Within RPBE//r²SCAN+rVV10, the etch step Cl2(g) → Cl (on a further Ge) + Cl (on a further Ge), with the surface's Ge-Ge and Ge-Ge parted, and Ge-F formed (the first reaction of Cl2 near the Ge-Ge back bond of (*Ge)GeF3; once the site has reacted with 2 F2) on Ge(111) terminated with one F per outermost Ge atom (simulation cell with a 1.25 nm² cross-section parallel to the surface) (remark: r2SCAN+rVV10 missed its lab check on barriers; a ligand bridges two atoms, which the equation doesn't show; an adsorbed atom starts beneath the surface; another bond may react more easily) is found to have an activation energy of the reverse reaction of 1.83 eV.
Within ωB97M-V//r²SCAN+rVV10, the reaction O-GaEt2* + O3 → O-GaEt(OOOEt)* (oxidant's insertion; following O-H* + GaEt3 → O-GaEt2* + C2H6; the grafted Ga is bonded to one O and one OH of the surface) on hydroxylated α-cristobalite SiO2(101) with 4.9 single silanols per nm² (cell cross-section 1.63 nm² parallel to the surface) (remark: not checked against measurements; a barrierless path may exist; a higher saddle may lie on the way; one determinant describes ozone poorly; the saddle covers only a later part of the step; the saddle covers only part of the step) is found to have an activation energy of the reverse reaction of 2.60 eV.
Within HSE06-D3(BJ)//r²SCAN+rVV10, the reaction Ga(C2H5)3(g) + NH2* → NH(Ga(C2H5)2)* + C2H6(g) (exchange with a surface group; the two bonds swap partners) at a surface In atom on H-terminated InN(0001) apart from the reaction site (0.75 ML H coverage, H on an adjacent In, 1.30 nm² surface cell) (remark: not checked against measurements; a higher saddle may lie on the way; a lower path may exist; the saddle covers only a later part of the step; the saddle covers only part of the step; the surface rearranged as it relaxed) is found to have a reverse activation energy from the adsorbed products of 0.82 eV.
Within rev-vdW-DF2//r²SCAN+rVV10, the etch step (*N)2(*NH)Si(NH2) + HF(g) → (*N)(*NH)SiF(NH2) + *NH (HF breaking the Si-N back bond (to *N), with a neighbouring group of the surface as the proton's relay) on NH2/NH-terminated a-Si3N4 (4.3 NH2 nm⁻², 4.3 NH nm⁻²) (four-coordinate Si site, Si-N = 1.71/1.71/1.81/1.85 Å in the initial state, 1.85 Å bond dissociates, 1.16 nm² periodic cell) (remark: r2SCAN+rVV10 missed its lab check on barriers; a higher saddle may lie on the way; its edge-sharing tetrahedra may be unusually reactive; one patch of a glass that a learned potential made; one site of one small amorphous model; the saddle covers only a later part of the step; the saddle covers only part of the step; the surface is metastable, as it has a lower form) is found to have a reverse barrier height of 1.85 eV.
The etch step (*Ge)2(*SiCl)SiCl + Cl(g) → (*Ge)(*SiCl)SiCl2 + *Ge• (Cl• breaking the Si-Ge back bond, from the Si side; Ge in place of two of the site's Si neighbours) on Si(100)-(2×1), with one Cl on each dimer atom (1.18 nm² cell) was studied in RPBE//r²SCAN+rVV10 (remark: r2SCAN+rVV10 missed its lab check on barriers; its electronic state is in doubt; semilocal DFT tends to lower or remove radicals' barriers; the saddle covers only part of the step; the saddle may be that of another motion), where its backward barrier from an intermediate equals 1.01 eV.
a near-interface Al-O bond in amorphous Al2O3/SnO(001) (0.4 Å into the amorphous Al2O3 from interface 1, total charge 0, reaction: Al-O + H2 → Al-H + H-O) was studied in RPBE (remark: one path at one site in one model; an end point may not be fully relaxed; may include a change elsewhere in the stack; the products have a lower arrangement; no saddle lies above both ends; not checked against measurements), where its reverse reaction barrier equals 0.00 eV.
The etch step (*O)Si(OH)3 + H2O(g) + H2O(g) → *OH + H2O(g) + Si(OH)4(g) (H2O breaking the last Si-O back bond, with a second H2O as the proton's relay; once the site has reacted with 2 H2O) on a-Si2N2O with coverages of 1.7 nm⁻² for NH2, 3.4 nm⁻² for OH and 3.4 nm⁻² for NH (four-coordinate Si site, Si-O = 1.62/1.63/1.63/1.68 Å in the initial state, 1.68 Å bond dissociates, 1.18 nm² periodic cell) was studied in HSE06-D3(BJ)//r²SCAN+rVV10 (remark: r2SCAN+rVV10 missed its lab check on barriers; a higher saddle may lie on the way; its edge-sharing tetrahedra may be unusually reactive; one patch of a glass that a learned potential made; one site of one small amorphous model; the saddle covers only a later part of the step; the saddle covers only part of the step; the surface is metastable, as it has a lower form), where its reverse activation energy relative to the adsorbed products equals 2.37 eV.
Within HISS, an N(Si)2 dangling-bond defect near the Si(001)/Si3N4 interface (1.6 Å into the amorphous Si3N4 from interface 1, total charge +1, reaction: N-H → bare N + H in a nearby bond) (remark: one path at one site in one model; the bonds that change differ from those named; the products have a lower arrangement; a carrier stays in the bands, so the reacting atoms have another charge; not checked against measurements) is found to have a reverse reaction barrier of 0.69 eV and a ΔE_rxn of 1.95 eV.
an In dangling bond (backed by two P and one O) near the interface of Al2O3 on In-terminated InP(001) (0.4 Å into the InP from interface 2, the lower cation-terminated (001) face of InP against Al2O3, total charge 0, reaction: In• + NH3 → In-NH2 + H) was studied in r²SCAN+rVV10 (remark: one path at one site in one model; the released atom ends up bonded, not free; not checked against measurements), where its reverse reaction barrier equals 0.73 eV.
The reaction O-AlEt2* + H2O → O-AlEt(OH)* + C2H6 (co-reactant's ligand exchange; following O-H* + AlEt3 → O-AlEt2* + C2H6; the grafted Al is bonded to one O and one OH of the surface) on hydroxylated hexagonal La2O3(0001), with 10.0 OH per nm² (1.20 nm² cell) was studied in HSE06-D3(BJ)//r²SCAN+rVV10 (remark: r2SCAN+rVV10 missed its lab check on barriers; a higher saddle may lie on the way; the barrier may be largely the molecule's release from another site; the saddle covers only a later part of the step; the saddle covers only part of the step), where its reverse activation energy from the adsorbed products equals 2.06 eV.
near-interface trivalent silicon (two Si back bonds, one O back bond), Al2O3 on Si(001) (0.6 Å into the Si from interface 2, the lower (001) face of Si against Al2O3, total charge 0, reaction: Si• + HF → Si-F + H) was studied in HSE (remark: one path at one site in one model; the released atom ends up bonded, not free; an end point may not be fully relaxed; more than one step, with one saddle converged; not checked against measurements), where its reverse reaction barrier equals 1.82 eV.
a Si dangling bond back-bonded to three Si atoms near the HfSiO4/Si(001) interface (0.6 Å into the Si from interface 1, the upper (001) face of Si against HfSiO4, total charge +1, reaction: Si-H → bare Si + H in a nearby bond) was studied in HISS (remark: one path at one site in one model; the same calculation in HSE06 missed its lab check), where its reverse reaction barrier equals 1.09 eV.
The etch step *GaCl + *N + HF(g) + H2O(g) → *GaCl-F + *N-H + H2O(g), where F is shared with Ga and Ga (HF splitting its H-F bond over GaCl and N, with H2O as the proton's relay) on GaN(0001) with 3 Cl per 4 outermost Ga atoms (initial N site coordination: 4 Ga at 1.93/1.94/1.95/1.98 Å, A_cell = 1.05 nm²) was studied in ωB97M-V//r²SCAN+rVV10 (remark: not checked against measurements; a higher saddle may lie on the way; other bonds change too; the polar slab has an unscreened field; the product isn't quite the equation's; the saddle covers only a later part of the step; the saddle covers only part of the step), where its reverse activation energy from the adsorbed products equals 1.00 eV.
Within r²SCAN+rVV10, the etch step SOCl2(g) → Cl (on 4 Sr) + SOCl (on 1 O and 3 Sr), with the surface's Ti-O, Sr-O, Sr-O and Sr-O parted (SOCl2 breaking its S-Cl bond) on clean tetragonal SrTiO3(001) with SrO as the outermost layer (simulation cell with a 1.21 nm² cross-section parallel to the surface) (remark: not checked against measurements; a higher saddle may lie on the way; a lower path may exist; the path starts from an adduct; the saddle covers only a later part of the step; the saddle covers only part of the step; the saddle may be that of another motion) is found to have an activation energy of the reverse reaction of 1.05 eV.
Within HSE06-D3(BJ)//r²SCAN+rVV10, the ligand transfer Cl* + Hdmae → dmae* + HCl (dmae = 2-dimethylaminoethoxide), which hands dmae to a top Hf atom (originally bonded to 4 O and 3 Cl) on chlorinated monoclinic HfO2(-111), with 9.2 Cl per nm² (1.31 nm² cell) (remark: r2SCAN+rVV10 missed its lab check on barriers; a far lower form of the product probably exists; a lower path may exist; includes the strain of a crowded layer) is found to have a reverse activation energy from the adsorbed products of 1.59 eV.
Within r²SCAN+rVV10, the reaction NH3(g) + CH3* → NH2* + CH4(g) (exchange with a surface group; the molecule's H atom bonds to the surface group's C atom, and the rest of the molecule stays on the surface) at a surface Ga atom on otherwise clean Al0.5Ga0.5N(10-10) surface (H bonded to a neighbouring N, A = 1.27 nm² per cell) (remark: not checked against measurements; a higher saddle may lie on the way; one random arrangement of the alloy; the barrier may be largely the molecule's release from another site; the saddle covers only a later part of the step; the saddle covers only part of the step) is found to have a reverse activation energy from the adsorbed products of 0.56 eV.